Calculated properties

Compound	Case	Theory	Effective coordination of Gd atoms	Mean bond length at Gd sites [angstrom]	Effective coordination of Hf atoms	Mean bond length at Hf sites [angstrom]	Effective coordination of Zr atoms	Mean bond length at Zr sites [angstrom]
antipolar orthorhombic Hf₀.₅Zr₀.₅O₂ (space group Pbca) in which gadolinium and cerium substitute for 6.25% and 3.12% of the cations, respectively, and 1.56% of the oxygen sites are left empty to compensate	zero pressure, one Zr₁₅Hf₁₄Gd₂CeO₆₃ SQS	r2SCAN+rVV10	6.9	2.310	6.8	2.133	6.7	2.148
monoclinic (P21/c) Hf₀.₅Zr₀.₅O₂ where Gd and Ti occupy 12.5% and 6.25% of the cation sites and compensating vacancies occupy 3.12% of the O sites	zero pressure, one Hf₁₃Zr₁₃Gd₄Ti₂O₆₂ SQS	r2SCAN+rVV10	6.4	2.285	6.5	2.120	6.6	2.142